Computed values

alpha-Al2O3 (space group R-3c), Ga on Al's site next to a vacancy of O, charge +1, spin 1/2, about C1 symmetry, nucleus: Al with 5 O at 1.83 to 1.94 Å, 3.3 Å from the atom with the most spin by HSE06 (remark: this charge is never the stable one; the isotropic part lacks core polarization) => isotropic component of the aluminum-27 hyperfine interaction 69.4 MHz, ²⁷Al dipolar hyperfine coupling b (A_∥ = a_iso + 2b) 8.36 MHz
wurtzite AlN (space group P63mc), vanadium (V, which isn't a vacancy) on Al's site, charge -1, spin 3/2, about C1 symmetry, nucleus: Al with 4 N at 1.84 to 1.90 Å, 3.13 Å from the atom with the most spin by r2SCAN on HSE06 geometries (remark: the isotropic part lacks core polarization) => isotropic component of the aluminum-27 hyperfine interaction 8.47 MHz, ²⁷Al dipolar hyperfine coupling b (A_∥ = a_iso + 2b) 0.64 MHz